compound, theory, remark, result
single Si atom adsorbed on a suspended 2H-WSe2 monolayer, dielectric-dependent range-separated hybrid r2SCAN, a charge is only barely stable, most stable charge with Fermi level in mid gap 0.00 e; highest stable charge 2 e; lowest stable charge -1 e
"V_Se + V_Se (adjacent, same plane) in freestanding 1L MoSe2 (2H phase)", HSE, -, most stable charge with Fermi level in mid gap 0.00 e; highest stable charge 0.00 e; lowest stable charge -1 e
I_Se in free-standing monolayer InSe, HSE, -, most stable charge with Fermi level in mid gap 1 e; highest stable charge 1 e; lowest stable charge -1 e
Si_Ga in free-standing monolayer GaSe, HSE, -, most stable charge with Fermi level in mid gap 1 e; highest stable charge 1 e; lowest stable charge -1 e
In on Mo's site in free-standing monolayer 2H-MoTe2, dielectric-dependent range-separated hybrid r2SCAN, -, most stable charge with Fermi level in mid gap 0.00 e; highest stable charge 1 e; lowest stable charge -2 e
Ru substitutional at the S site of freestanding single-layer 2H-MoS2, HSE, a charge is only barely stable, most stable charge with Fermi level in mid gap 0.00 e; highest stable charge 1 e; lowest stable charge -1 e
O_S point defect in suspended monolayer 1T-ZrS2, HSE, -, most stable charge with Fermi level in mid gap 0.00 e; only stable charge 0.00 e
B_Sn point defect in suspended monolayer 1T-SnS2, HSE, a further charge may be stable; a charge is only barely stable, most stable charge with Fermi level in mid gap 1 e; highest stable charge 2 e; lowest stable charge -1 e
aluminum ad-atom on a free-standing GaS sheet one layer thick, dielectric-dependent range-separated hybrid r2SCAN, -, most stable charge with Fermi level in mid gap 1 e; highest stable charge 1 e; lowest stable charge -1 e
Pt substituting for N in free-standing single-layer h-BN, dielectric-dependent range-separated hybrid r2SCAN, -, most stable charge with Fermi level in mid gap 0.00 e; highest stable charge 1 e; lowest stable charge -1 e
Ni_Se point defect in suspended monolayer 1T-PtSe2, r2SCAN+rVV10, -, most stable charge with Fermi level in mid gap 0.00 e
Ti_Hf point defect in suspended monolayer 1T-HfSe2, dielectric-dependent range-separated hybrid r2SCAN, -, most stable charge with Fermi level in mid gap 0.00 e; highest stable charge 0.00 e; lowest stable charge -1 e
S_O in free-standing monolayer SnO, HSE, a further charge may be stable; a charge is only barely stable, most stable charge with Fermi level in mid gap 0.00 e; highest stable charge 1 e; lowest stable charge -2 e
in-plane V_Se–V_Se divacancy in free-standing monolayer 1T-ZrSe2, dielectric-dependent range-separated hybrid r2SCAN, a further charge may be stable, most stable charge with Fermi level in mid gap 2 e; highest stable charge 2 e; lowest stable charge 0.00 e
Nb on W's site beside N on S's site in free-standing monolayer 2H-WS2, r2SCAN+rVV10, -, most stable charge with Fermi level in mid gap -1 e
Cu at the Pd site of monolayer PdSe2 in the pentagonal phase (free-standing), dielectric-dependent range-separated hybrid r2SCAN, -, most stable charge with Fermi level in mid gap 0.00 e; highest stable charge 1 e; lowest stable charge -1 e
a vacancy of S in free-standing monolayer WSSe (Janus 2H), rev-vdW-DF2, -, most stable charge with Fermi level in mid gap 0.00 e
Ru_Hf point defect in suspended monolayer 1T-HfS2, rev-vdW-DF2, -, most stable charge with Fermi level in mid gap -1 e
Si_W in free-standing monolayer WSi2N4, r2SCAN+rVV10, -, most stable charge with Fermi level in mid gap -1 e
O_Te in free-standing monolayer GaTe, r2SCAN+rVV10, -, most stable charge with Fermi level in mid gap 0.00 e